Formula, Space group, Method, Result
KTl2CrBr6, R-3, r2SCAN+U+rVV10, effective mass of conduction electrons within the a–b plane 2.4 m0; electron effective mass along c 1.9 m0
lanthanum magnesium titanate, C2/m, r2SCAN, me* along b 1.5 m0; electron effective mass me* at 14° from c 2.3 m0; mn* at 14° to the bc-plane normal 7.8 m0